{"formula": "Ag2ZnSiTe4", "sg": "I-42m", "xc": "r²SCAN", "bulk modulus B [GPa]": 47}
{"formula": "ZnGa2ON2", "sg": "P3m1", "xc": "r2SCAN+rVV10", "magnetization M [μB/atom]": 0.0}
{"formula": "ordered Zr0.25Ti0.75Ta4N6", "sg": "P312", "xc": "r²SCAN", "average volume per atom [Å^3/atom]": 11}
{"formula": "Fr2Si4O9", "sg": "P-1", "xc": "r²SCAN", "theoretical smallest valence-to-conduction band separation at the same k-point [eV]": 4.64}
{"formula": "(100) ordered LiTa0.5Nb0.5O2 surface", "sg": "Pmma", "xc": "r2SCAN+rVV10", "remark": "may be polar", "surface energy [J m-2]": 1.2}
{"formula": "Cd2SnSiAs4", "sg": "I-4", "xc": "r2SCAN+rVV10", "crystallographic density D_x [g/cm³]": 5.41, "energy relative to the most stable decomposition products [meV atom⁻¹]": 2, "cohesive energy [eV per atom]": 3.08}
{"formula": "Hg3V2O6", "sg": "P-1", "xc": "DD-r2SCANH with spin-orbit coupling", "theoretical energy gap [eV]": 2.3}
{"formula": "Mo3O7F2", "sg": "Cmcm", "xc": "r2SCAN, from the optical spectrum", "plasma frequency of the conduction electrons [eV]": 3.66}
{"formula": "SmInS3", "sg": "Pnma", "xc": "HSE06+D3", "remark": "4f levels left out", "theoretical energy gap [eV]": 2.7}
{"formula": "GeAs", "sg": "Pbam", "xc": "HSE", "E_form [eV per atom]": -0.1}
{"formula": "LiCdAl3P4", "sg": "P-4m2", "xc": "r2SCAN+rVV10", "E_form [eV per atom]": -0.6}
{"formula": "Hf13Zr4C8", "sg": "P3m1", "xc": "r2SCAN, from the Fermi surface", "mean plasma frequency [eV]": 2.63}
{"formula": "Hf4Zr6Co9AuSn2Bi8", "sg": "P-4", "xc": "HSE", "theoretical smallest valence-to-conduction band separation at the same k-point [eV]": 1.24}
{"formula": "Ga5O3(BO3)3", "sg": "R-3c", "case": "temperature: 300", "xc": "Boltzmann equation in PET-MAD, on a structure that the potential relaxed and DFT didn't", "MLIP-BTE fraction of phonon thermal conductivity arising from intermode tunneling at 300 K [%]": 14.10, "relative weight of the four-phonon channel in the scattering of phonons that carry heat, from MLIP-based Boltzmann transport at 300 K [%]": 11.1, "cutoff MFP giving half of the total lattice thermal conductivity at 300 K by the BTE with a machine-learned force field [nm]": 27.5, "BTE-calculated a-axis lattice thermal conductivity κ_L at T = 300 K using a machine learning potential (MLP) [W/(m K)]": 5.00, "κ_lat along the b axis at 300 K from the phonon Boltzmann equation with a machine-learned potential [W/(m K)]": 5.00, "lattice thermal conductivity along the c axis at 300 K (BTE, MLIP) [W/(m K)]": 4.14}
{"formula": "SrHfGeO5", "sg": "C2/c", "case": "temperature: 300", "xc": "Boltzmann equation in PET-MAD, on a structure that the potential relaxed and DFT didn't", "mean lattice thermal conductivity κ_L at 300 K (BTE, machine learning potential) [W/(m K)]": 2.54, "MLIP-BTE lattice thermal conductivity κ_L in the best-conducting direction at 300 K [W/(m K)]": 3.13, "smallest eigenvalue of κ_lat (ML potential, phonon BTE, T = 300 K) [W/(m K)]": 1.95, "max-to-min anisotropy ratio of the phonon thermal conductivity at 300 K from BTE calculations with a machine-learned force field": 1.60, "mean lattice contribution to the thermal conductivity at 300 K with all elements monoisotopic (Boltzmann equation, machine-learnt potential) [W/(m K)]": 2.54, "mean ratio of phonon linewidth to phonon frequency at 300 K from the Boltzmann equation with MLIP force constants [%]": 3.23}
{"formula": "KGeNbO5", "sg": "P2_1/c", "xc": "r²SCAN", "E_form [eV per atom]": -2.4}
{"formula": "(103) Sb2Te3 surface", "sg": "Pnma", "xc": "r2SCAN+rVV10", "surface energy [J m-2]": 0.2}
{"formula": "ThAsH", "sg": "P-6m2", "xc": "r²SCAN", "crystallographic density D_x [g/cm³]": 8.99, "energy relative to the most stable decomposition products [meV atom⁻¹]": -134, "cohesive energy [eV per atom]": 4.98}
{"formula": "LiCu2Bi8Sb", "sg": "P3m1", "xc": "r2SCAN+rVV10", "energy relative to the most stable decomposition products [meV atom⁻¹]": 79}
{"formula": "Bi2MnTiO6", "sg": "R3", "xc": "r²SCAN", "theoretical smallest valence-to-conduction band separation at the same k-point [eV]": 1.77}
{"formula": "CaPtO3", "sg": "P2_1/m", "xc": "r²SCAN", "magnetization M [μB/atom]": 0.0}
{"formula": "ZnAlSbTe", "sg": "I2_12_12_1", "xc": "r²SCAN", "average volume per atom [Å^3/atom]": 29}
{"formula": "PtS2", "sg": "R-3m", "xc": "r2SCAN+D4", "elastic shear modulus [GPa]": 25, "E-modulus [GPa]": 65}
{"formula": "Zr5Al3", "sg": "P-3m1", "xc": "r²SCAN", "elastic shear modulus [GPa]": 57, "E-modulus [GPa]": 146}